Calculated properties

magnesium metagermanate ilmenite, Co atom occupying a Mg lattice site (CoMg), on 1 of 8 sublattice sites by r²SCAN+rVV10 => substitutional energy 4.0 eV
γ-titanium aluminide, Sn atom occupying a Ti lattice site (SnTi), on 1 of 16 sublattice sites by GGA-PBEsol => substitutional energy 0.8 eV
monoclinic SiC (silicon carbide) [No. 5], Ga atom occupying a Si lattice site (GaSi) (site 2 of 3), on 1 of 15 sublattice sites by MACE-MPA-0 (machine-learned potential) (remark: doubtful: it relaxed to a cell whose proportions differ from the given one's by over 8%) => substitutional energy 0.3 eV
In7As4Sb3 [R3], P substituting for As (site 2 of 2), 1 in 8 by PET-OMAD-S (machine-learned potential) => substitutional energy 0.0 eV
tetragonal Fe₂NiGa [No. 139], Si atom occupying a Ga lattice site (SiGa), on 1 of 9 sublattice sites by PET-OMat-S (machine-learned potential) => substitutional energy -0.6 eV
trigonal MgScSe₂ [No. 164], Cl atom occupying a Se lattice site (ClSe) (next to 3 Mg and 3 Sc), on 1 of 18 sublattice sites by r²SCAN => substitutional energy 1.1 eV
Ruddlesden–Popper Ba₃Sn₂O₇, Pb atom occupying a Sn lattice site (PbSn), on 1 of 4 sublattice sites by MACE-MPA-0 (machine-learned potential) => substitutional energy 2.6 eV
tetragonal BaPt₂As₂ [No. 139], P atom occupying an As lattice site (PAs), on 1 of 10 sublattice sites by HSE (remark: doubtful: it includes the strain energy of another functional's geometry) => substitutional energy -0.1 eV
cubic TiAuAl [No. 216], Pb atom occupying an Al lattice site (PbAl), on 1 of 8 sublattice sites by r²SCAN => substitutional energy 1.5 eV
Cu3BiSe4 [I-42m], W substituting for Bi, 1 in 4 by r²SCAN => substitutional energy 0.4 eV
tetragonal Ca₂IrCuN [No. 123], Sn atom occupying an Ir lattice site (SnIr), on 1 of 6 sublattice sites by optB88-vdW (remark: doubtful: it includes the strain energy of another functional's geometry) => substitutional energy 2.1 eV
hexagonal WAl₅ [No. 182], Au atom occupying an Al lattice site (AuAl) (site 1 of 3), on 1 of 30 sublattice sites by GGA-PBEsol => substitutional energy 0.8 eV